DFT results

compound; space group; functional; remark; E_f [eV/atom]
Hf2TiIr9; P-3m1, trigonal; PET-OMAD-S (machine-learned potential); -; -0.75
BaSrCaRuO6; I-4, tetragonal; HSE06; -; -2.16
Ti5Cu3; P4/mmm; r²SCAN+rVV10; -; -0.10
MoW3N2; Pmm2; LAK; doubtful: it includes the strain energy of another functional's geometry; -0.17
Zr2MoPt; Fm-3m, cubic; PBEsol; -; -0.57
LiNbRhIn; F-43m; MS-B86bl; -; -0.41
IrSn2; Fm-3m, cubic; MS2; -; -0.37
Re2S3Se; Pm, monoclinic; vdW-DF-C09; -; -0.52
BaB2HfO6; R-3; rev-vdW-DF2; doubtful: it includes the strain energy of another functional's geometry; -3.18
ScPtSn; P6_3mc, hexagonal; WC; doubtful: it includes the strain energy of another functional's geometry; -0.99
Ca4N2BrI; R-3m; PBEsol; -; -1.44
Sn4S7Se; R3m, rhombohedral; SCAN; doubtful: it includes the strain energy of another functional's geometry; -0.45
HfTiN2O; I4mm, tetragonal; PBEsol; -; -2.09
Ga3AlAs2Sb2; Pmm2; LDA+SOC; -; -0.21
L21 HfPd2Sn; -; HSE06; -; -0.89
TaMo2VSi4; Pmm2, orthorhombic; r²SCAN+D3(BJ)+SOC; doubtful: it includes the strain energy of another functional's geometry; -0.26
Rb2AgBi; Cmcm; PBEsol; -; -0.29
In3AsSb2; P3m1, trigonal; HSE06; doubtful: it includes the strain energy of another functional's geometry; -0.25
HfTiMoPt; P4mm, tetragonal; rSCAN; doubtful: it includes the strain energy of another functional's geometry; -0.66
NbBS; R-3m, rhombohedral; RPA@r²SCAN; -; -1.06
TiTaIn2; P4/mmm, tetragonal; r²SCAN+rVV10; -; -0.08
Hf2WS3Se3; P3m1, trigonal; r²SCAN+rVV10; -; -1.21
Ti2Pt3; C2/m, monoclinic; rev-vdW-DF2; doubtful: it includes the strain energy of another functional's geometry; -0.92
Ta2NbCN2; Cm; PBEsol; -; -1.00
Y2Si2CN6; Immm, orthorhombic; SG4; doubtful: it includes the strain energy of another functional's geometry; -0.78
TiSiTa2C4; P2/m, monoclinic; r²SCAN+D3(BJ)+SOC; -; -0.39
Ba4SiGeTe4Se4; Pm, monoclinic; r²SCAN+rVV10; -; -1.42
PtRuAl2; Fm-3m, cubic; RPA@r²SCAN; doubtful: it includes the strain energy of another functional's geometry; -0.92
MnGa2Sn6; P-62m, hexagonal; AM05; not the ground state; 0.04
Sr2PtGe; Amm2; r²SCAN; -; -0.82
VSiO2; R-3m, rhombohedral; RPA@r²SCAN; -; -1.78
Lu5N4; R-3m, rhombohedral; r²SCAN+D3(BJ); -; -1.89